RbV3Sb5 (P6/mmm): calculated and measured properties

Band gap. Measurements give 0 eV (a metal, no gap). Calculations give 0.00 eV with r2SCAN+rVV10 and 0.00 eV with PBEsol.